Computed values

When tetragonal Ca₂IrH₅ in I4mm is calculated with r2SCAN shifted to the HSE06 gap, the ordinary refractive index at 589 nm is 2.57 and the refractive index n in the crystallographic c direction at λ = 589 nm is 2.80.
When cubic K₄MgPu₃O₁₂ in Im3̄m is calculated with DFT-r2SCAN, the magnitude of the Pu spin magnetic moment with spin-orbit coupling is 1.84 μB and the net spin moment with SOC is 5.65 μB per formula unit.
When tetragonal Ta₃Ge₂ in P4/mbm is calculated with DFT-r2SCAN, the enthalpy of formation is -0.3 eV/atom.
When monoclinic SrCaMgSi₂O₇ in P2₁ is calculated with DFT-r2SCAN, the EFG Vzz (Sr) is -6.57 ×10²¹ V/m², the EFG asymmetry parameter η at the Sr site is 0.25, the Sr NQCC (absolute value) is 48.4 MHz, the maximum strontium nuclear quadrupole resonance (NQR) frequency is 8.03 MHz, the EFG Vzz (Ca) is -2.56 ×10²¹ V/m² and the EFG asymmetry parameter η at the Ca site is 0.19.
We ran DFT-r2SCAN on tetragonal V₂Ru₅SiB₂ in P4/mbm and found that its intraband plasma frequency is 2.94 eV, its RMS Fermi velocity is 3.51 ×10⁵ m/s, its λ × ρ0 is 22.2 ×10⁻¹⁶ Ω m², its lowest free-carrier plasma energy is 1.84 eV, its maximum Drude plasma frequency is 4.38 eV and its best-axis ρλ is 10.1 ×10⁻¹⁶ Ω m².
When monoclinic Rb₂ThS₃ in C2/m is calculated with DFT-HSE06, the calculated band-gap energy is 3.8 eV.
We ran DFT-r2SCAN on β-LiSn and found that its average partial charge on lithium by Bader partitioning is 0.87 e and its average partial charge on tin by Bader partitioning is -0.87 e.
When NaTlBaCl6 in P312 is calculated with r2SCAN+rVV10, the Cl NQCC (absolute value) is 26.0 MHz and the maximum chlorine nuclear quadrupole resonance (NQR) frequency is 13.2 MHz.
We ran DFT-r2SCAN on RbAg3S2 in C2/m and found that its elastic constant C44 is 15.6 GPa, its elastic constant C55 is 11.7 GPa, its elastic constant C66 is 10.0 GPa, its elastic constant C15 is -1.7 GPa, its elastic constant C25 is 3.9 GPa and its elastic constant C35 is 2.9 GPa.
When rhombohedral Nb₂CSb₂ in R3̄m is calculated with r2SCAN+rVV10, the ρλ product along the least favorable axis is 143 ×10⁻¹⁶ Ω m².
When monoclinic SrSF in C2/m is calculated with DFT-HSE06, the calculated minimum direct band gap is 3.98 eV and the calculated band-gap energy (incl. SOC) is 3.93 eV.
We ran DFT-r2SCAN on tetragonal Y₄PtIn₃ in P4/mmm and found that its modulus of rigidity is 27.5 GPa, its Young's modulus E is 73.1 GPa, its Poisson's ratio ν is 0.33, its mass per unit volume is 7.37 g/cm^3, its modulus of hydrostatic compression is 70.1 GPa and its universal elastic anisotropy index is 1.9.